Within LAK on r²SCAN geometries, a Zn atom (neighbours O at 1.92, 1.94, 1.95 and 1.98 Å; nearest metal Zn at 2.90 Å; 4.97 Å from the defect) at an O vacancy holding one H (charge 0; as H on metal; the missing O was bonded to 1 Ga and 2 Zn; nearest metals Zn at 1.6 Å, Ga at 1.9 Å, Zn at 1.9 Å, Zn at 3.1 Å and Zn at 3.5 Å) in amorphous Ga-Zn oxide (Ga:Zn = 1:5) (remark: not checked against measurements; a learned potential made the glass; it may ionize in a larger cell; the isotropic part lacks core polarization; this form is never the stable one in HSE06) is found to have a ⁶⁷Zn isotropic hyperfine parameter A_iso of 14.5 MHz, a smallest-magnitude ⁶⁷Zn A-tensor principal component of 13.1 MHz, a principal ⁶⁷Zn hyperfine coupling constant of intermediate magnitude of 13.9 MHz and a principal ⁶⁷Zn HFCC (largest in magnitude) of 16.7 MHz. A Zn atom (neighbours O at 1.90, 1.93, 1.95 and 2.36 Å; H at 1.74 Å; nearest metal Ga at 2.96 Å; 1.74 Å from the defect) at an O vacancy holding two H (charge +1; as two H on metals; the missing O was bonded to 2 Ga and 1 Zn; nearest metals Ga at 1.8 Å, Ga at 2.2 Å, Zn at 2.3 Å, Ga at 2.9 Å and Ga at 3.2 Å) in amorphous Ga-Zn oxide (Ga:Zn = 5:1) was studied in HSE06 on r²SCAN geometries (remark: a learned potential made the glass; the structure isn't a minimum in HSE06; the isotropic part lacks core polarization; this form is never the stable one in HSE06), where its ⁶⁷Zn isotropic hyperfine parameter A_iso equals -34.9 MHz, its smallest-magnitude ⁶⁷Zn A-tensor principal component equals -10.1 MHz, its principal ⁶⁷Zn hyperfine coupling constant of intermediate magnitude equals -45.2 MHz and its principal ⁶⁷Zn HFCC (largest in magnitude) equals -49.4 MHz. Within LAK on r²SCAN geometries, a Zn atom (neighbours O at 2.05, 2.07, 2.15, 2.20 and 2.46 Å; nearest metal Ga at 2.77 Å; 3.36 Å from the defect) at an O vacancy holding one H (charge 0; as H on metal; the missing O was bonded to 2 In and 1 Ga; nearest metals Ga at 1.7 Å, In at 2.0 Å, In at 2.4 Å, Ga at 3.3 Å and Zn at 3.4 Å) in non-crystalline InGaZnO4 formed by cooling at 3 kelvin per picosecond (remark: not checked against measurements; a learned potential made the glass; it may ionize in a larger cell; the isotropic part lacks core polarization; this form is never the stable one in HSE06) is found to have a ⁶⁷Zn isotropic hyperfine parameter A_iso of 149 MHz, a smallest-magnitude ⁶⁷Zn A-tensor principal component of 140 MHz, a principal ⁶⁷Zn hyperfine coupling constant of intermediate magnitude of 144 MHz and a principal ⁶⁷Zn HFCC (largest in magnitude) of 164 MHz. Within HSE06 on r²SCAN geometries, a Zn atom (neighbours O at 1.91, 2.00 and 2.09 Å; nearest metal Zn at 2.61 Å; 2.27 Å from the defect) at an O vacancy holding one H (charge 0; as H on metal; the missing O was bonded to 1 Ga and 3 Zn; nearest metals Ga at 2.0 Å, Zn at 2.0 Å, Zn at 2.3 Å, Zn at 2.4 Å and Ga at 3.6 Å) in amorphous Ga-Zn oxide (Ga:Zn = 1:2) (remark: not checked against measurements; a learned potential made the glass; the isotropic part lacks core polarization; this form is never the stable one in HSE06) is found to have a ⁶⁷Zn isotropic hyperfine parameter A_iso of 332 MHz, a smallest-magnitude ⁶⁷Zn A-tensor principal component of 319 MHz, a principal ⁶⁷Zn hyperfine coupling constant of intermediate magnitude of 320 MHz and a principal ⁶⁷Zn HFCC (largest in magnitude) of 358 MHz. A Zn atom (neighbours O at 1.87 and 1.90 Å; nearest metal Zn at 2.64 Å; 2.28 Å from the defect) with the most spin in its sphere at an O vacancy holding one H (charge 0; as H on metal; the missing O was bonded to 1 In and 3 Zn; nearest metals Zn at 2.0 Å, Zn at 2.3 Å, Zn at 2.3 Å, In at 2.4 Å and Zn at 2.7 Å) in amorphous In-Zn oxide (In:Zn = 1:2) was studied in LAK on r²SCAN geometries (remark: not checked against measurements; a learned potential made the glass; it may ionize in a larger cell; the isotropic part lacks core polarization; this form is never the stable one in HSE06), where its ⁶⁷Zn isotropic hyperfine parameter A_iso equals 303 MHz, its smallest-magnitude ⁶⁷Zn A-tensor principal component equals 289 MHz, its principal ⁶⁷Zn hyperfine coupling constant of intermediate magnitude equals 296 MHz and its principal ⁶⁷Zn HFCC (largest in magnitude) equals 322 MHz. Within LAK on r²SCAN geometries, a Zn atom (neighbours O at 1.98, 1.98 and 2.00 Å; H at 1.62 Å; nearest metal Zn at 2.71 Å; 1.62 Å from the defect) at an O vacancy with one H 2.9 Å away (charge 0; as H on metal; the missing O was bonded to 3 In; the metals nearest to the vacant site are In at 2.1 Å, In at 2.5 Å, In at 2.6 Å, Ga at 2.7 Å and Ga at 3.1 Å) in amorphous phase of In-Ga-Zn-O with 2:1:3 cation stoichiometry (remark: not checked against measurements; a learned potential made the glass; the structure isn't a minimum in HSE06; it may ionize in a larger cell; the isotropic part lacks core polarization; this form is never the stable one in HSE06) is found to have a ⁶⁷Zn isotropic hyperfine parameter A_iso of 10.1 MHz, a smallest-magnitude ⁶⁷Zn A-tensor principal component of 9.1 MHz, a principal ⁶⁷Zn hyperfine coupling constant of intermediate magnitude of 9.3 MHz and a principal ⁶⁷Zn HFCC (largest in magnitude) of 11.9 MHz.